Simulation summary

## hexagonal Ru [P6₃/mmc], H diffusing interstitially, highest saddle point along the three-dimensional migration path, H with 3 Ru in its first coordination shell
DFT (r2SCAN) results
shortest H-Ru distance: 1.66 Å
distance of H from the nearest ideal Ru site: 1.53 Å
length of H's hop: 1.68 Å

## cubic RuTi [Pm-3m], H diffusing interstitially, at the top of the highest barrier on the 3D diffusion pathway, 1 Ru and 2 Ti neighboring H
DFT (r2SCAN) results
shortest H-Ru distance: 1.68 Å
shortest H-Ti distance: 1.78 Å
distance of H from the nearest ideal Ti site: 1.62 Å
length of H's hop: 1.59 Å

## H_i at the Σ3 (111)[1-10] STGB in CsCl-type RuAl, solute concentration per unit boundary area: 3.24 nm⁻²
DFT (r2SCAN) results
shortest H-Ru distance: 1.68 Å
shortest H-Al distance: 1.91 Å
Bader charge of the H solute: -0.51 e
expansion normal to the boundary, relative to the clean one: 0.07 Å